* Ca2MgO2I2 in C2/m: SevenNet-0 (machine-learned potential) volume 23.6 Å³ per atom
* tetragonal LaNiPtSn2 in P4/nmm: DFT-LDA density of states within about 0.2 eV of the Fermi level 0.589 states/eV per atom